The (100) surface of Pb2HgS3 [C2/m] (12.0 Å film) was studied in r²SCAN, where its electron affinity equals 3.35 eV.